Computed values

We ran PET-OMAD-S (machine-learned potential) on SnBePSb [No. 9] and found that its shear modulus (VRH average) is 32.75 GPa, its Hill-averaged Young's modulus is 83.06 GPa, its Poisson's ratio (Hill) is 0.268, its speed of sound (longitudinal, polycrystalline) is 4.523 km/s, its isotropic aggregate V_S is 2.546 km/s and its elastic Debye temperature θ_D is 296.4 K.
We ran PET-OMat-S+D3(BJ) (machine-learned potential) on ordered GaCl0.5Br2.5 [No. 6] and found that its shear modulus (VRH average) is 5.08 GPa, its Hill-averaged Young's modulus is 12.21 GPa and its Poisson's ratio (Hill) is 0.201.
We ran MACE-MPA-0 (machine-learned potential) on GaTaO2 [No. 166] and found that its shear modulus (VRH average) is 40.43 GPa, its Hill-averaged Young's modulus is 103.1 GPa, its elastic stiffness c11 is 189.1 GPa, its elastic stiffness c12 is 110.4 GPa, its elastic stiffness c13 is 10.08 GPa and its elastic stiffness c33 is 113.4 GPa.
We ran MACE-MPA-0 (machine-learned potential) on Mo2V5Ti [No. 139] and found that its shear modulus (VRH average) is 29.50 GPa, its Hill-averaged Young's modulus is 84.10 GPa, its elastic stiffness c11 is 290.5 GPa, its elastic stiffness c12 is 139.2 GPa, its elastic stiffness c13 is 135.0 GPa and its elastic stiffness c33 is 293.5 GPa.
We ran MACE-MPA-0 (machine-learned potential) on Ag2Ni5Zr [No. 139] and found that its shear modulus (VRH average) is 59.93 GPa, its Hill-averaged Young's modulus is 158.5 GPa, its elastic stiffness c11 is 200.8 GPa, its elastic stiffness c12 is 128.8 GPa, its elastic stiffness c13 is 118.9 GPa and its elastic stiffness c33 is 200.9 GPa.
When BaFeSeO6 [P312] (on the lattice of BaFeTeO6) is calculated with DFT (r2SCAN), the shear modulus (VRH average) is 46.70 GPa, the Hill-averaged Young's modulus is 117.4 GPa, the elastic stiffness c11 is 195.9 GPa, the elastic stiffness c12 is 62.26 GPa, the elastic stiffness c13 is 32.00 GPa and the elastic stiffness c33 is 114.9 GPa.
When AuW4GeC2 [No. 187] (in the unit cell of Cr4AuGeC2) is calculated with SevenNet-0 (machine-learned potential), the shear modulus (VRH average) is 130.5 GPa, the Hill-averaged Young's modulus is 367.6 GPa, the elastic stiffness c11 is 858.3 GPa, the elastic stiffness c12 is 657.1 GPa, the elastic stiffness c13 is 587.2 GPa and the elastic stiffness c33 is 706.0 GPa.
When YbBr2 [No. 58] is calculated with MACE-MPA-0 (machine-learned potential) (remark: doubtful), the shear modulus (VRH average) is 16.09 GPa, the Hill-averaged Young's modulus is 40.63 GPa, the Poisson's ratio (Hill) is 0.263, the speed of sound (longitudinal, polycrystalline) is 3.019 km/s, the isotropic aggregate V_S is 1.713 km/s and the elastic Debye temperature θ_D is 175.7 K.